Compound  Symmetry  System  Theory  Density of states within about 0.4 eV of the Fermi energy [states/eV per atom]
Al$_6$Cu$_3$Ru  P3m1  substitutional silicon impurity at the aluminum site ($\mathrm{Si_{Al}}$) (site 3 of 6), 1/24 substitution  DFT-PBEsol  0.210
Cu$_4$PdSb  F$\bar{4}$3m  neutral palladium antisite on the antimony site ($\mathrm{Pd_{Sb}}$), 24-atom simulation cell  EV93  0.414